DFT (PBE) gives the (0 0 1) face of InAlO3 (space group C2/m) (11.7 Å film) an ionization energy of 6.33 eV. revTPSS gives the (0 0 1) face of argutite (GeO2) (4.3 Å film) an ionization energy of 6.91 eV. PBE+D3(BJ) gives a sheet of WMo2S4Se2 (space group Cm) (1 layer) an ionization energy of 5.57 eV. hybrid DFT (HSE06) gives the (10-10) face of 4H-SiC (10.7 Å film, hydrogen-capped) an ionization energy of 5.59 eV. DFT (PBEsol) gives the (0001) face of A-type Lu2O3 (space group P-3m1) (11.4 Å film) an ionization energy of 6.46 eV. SCAN gives the (1 1 0) face of orthorhombic tridymite (SiO2) (space group C2221) (13.2 Å film) an ionization energy of 6.82 eV. As measured, SiO2 (amorphous) has an ionisation energy of 9.4 eV. DFT (r2SCAN) gives the (110) surface of Sc4AlN5 (space group I4/mmm) (4.4 Å film) an ionization energy of 3.54 eV. WC predicts that the (11-20) face of ordered PbS0.5Te0.5 (space group R-3m) (4.4 Å film) has an ionization energy of 4.75 eV. DFT (PBE) gives the (1 0 0) face of ordered Zr0.5Ti0.5O2 (space group Pmn21) (7.9 Å film) an ionization energy of 7.33 eV. HSE06@PBE gives the (0 0 1) face of PbF2 (space group P41212) (12.1 Å film) an ionization energy of 7.49 eV. DFT (PBE) predicts that the (110) surface of rock-salt PbSe (space group Fm-3m) (8.8 Å film) has an ionization energy of 4.70 eV. HSE06@PBE gives the (11-20) face of InGaPAs (space group P3m1) (8.3 Å film) an ionization energy of 5.63 eV. DFT (PBEsol) predicts that the (11-20) face of InBP2 (space group P3m1) (7.3 Å film) has an ionization energy of 4.98 eV. DFT (PBE) gives the (11-20) face of ordered Ge2.5Si0.5C (space group P3m1) (3.6 Å film) an ionization energy of 4.57 eV. DFT-LDA gives the (0 1 0) face of ordered Sb2Te1.5Se1.5 (space group Cm) (6.2 Å film) an ionization energy of 4.77 eV. PBE+D3 predicts that a sheet of BiSbS3 (space group R3m) (2 layers) (remark: doubtful) has an ionization energy of 5.81 eV. PBE+D3(BJ) predicts that the (1 1 0) face of ordered Cd0.5Zn0.5Te (space group I-42d) (4.5 Å film) has an ionization energy of 5.37 eV. DFT-LDA predicts that the (11-20) surface of BeSnAs2 (space group R3m) (3.9 Å film) has an ionization energy of 5.35 eV. DFT-LDA predicts that the (101) surface of YOCl (space group P4/nmm) (9.9 Å film) has an ionization energy of 6.67 eV. PBE0@PBE predicts that the (0 1 0) face of ordered Ge0.5Si0.5O2 (space group Cmmm) (6.1 Å film) has an ionization energy of 9.72 eV. HSE06@PBE predicts that a sheet of MoSeTe (space group R3m) (2 layers) (remark: doubtful) has an ionization energy of 4.26 eV. DFT (PBE) predicts that the (11-20) face of YAlO3 (space group R-3c) (10.5 Å film) has an ionization energy of 6.67 eV. DFT-LDA predicts that the (100) surface of Sr2MgWO6 (space group I4/m) (11.1 Å film) has an ionization energy of 5.43 eV. revPBE+D3(BJ) predicts that the (1 1 0) face of zinc-blende AlN (15.5 Å film) has an ionization energy of 5.48 eV. Measurements on AlN (P63mc) find an ionisation energy of 9.5 eV (air-exposed epitaxial film, unchanged after sputter and anneal, synchrotron ARUPS).